First-principles data

ScInSiGeO₇ [P1, no. 1]
functional: DFT-PBEsol
remark: doubtful: it includes the strain energy of another functional's geometry
mixing energy relative to ScInSi₂O₇ and ScInGe₂O₇ in the C2 structure: 5.015 meV per atom